Calculated properties

NdN in F-43m / DFT (r2SCAN) (remark: 4f levels left out) / theoretical minimum vertical gap between the valence and conduction bands 2.49 eV
SrCaRh4 in P-3m1 / DFT (r2SCAN) / shear modulus G 52 GPa / modulus of elasticity 137 GPa
Cs2UO4 in I4/mmm / DFT (r2SCAN) / mean atomic volume 20.7 A^3/atom
Sc3HfHgB7(0001) surface in P-31m / DFT (r2SCAN) / surface energy 0.72 J m-2
HfTa2O7 in Pnma / hybrid DFT (HSE06) / theoretical minimum vertical gap between the valence and conduction bands 4.76 eV
RbNi2P4 in I4/mmm / DFT-PBEsol / mean atomic volume 17.2 A^3/atom
TbRu2P(121) surface in Pnma / DFT (r2SCAN) / WF 3.89 eV
Pb31TeSe32 in P1 / HSEsol / theoretical band gap 0.49 eV